DFT results

r²SCAN gives a native C interstitial (C_i) in 4H-SiC (polytype 4H, total charge Q = +2, local symmetry Cs) a d(C–C) at the defect of 1.266 Å and a net spin magnetic moment of 0 μB.

r2SCAN+rVV10 gives a C atom (bonded to 2 C and S) of intact adsorbed PhSH on dehydrated a-SiO2 (strained, exposed Si sites, 1.4 free OH nm⁻²) (adsorbed at a surface density of 0.69 × 10¹⁴ per cm²) (remark: one small patch, and a learned potential made the glass; the surface is metastable, as it has a lower form) a C–C bond length of 1.39 Å, an internuclear distance of the carbon-sulfur bond of 1.79 Å and a vertical offset Δz from the highest non-H atom of the pre-adsorption surface of 0.4 Å.